DFT results

When Ti5CuAl4 [P4/mmm] is calculated with N12, the formation enthalpy is -0.34 eV atom⁻¹.
When Ta2Zr5 [I4/mmm] is calculated with LAK (remark: doubtful: it includes the strain energy of another functional's geometry), the formation enthalpy is 0.14 eV atom⁻¹.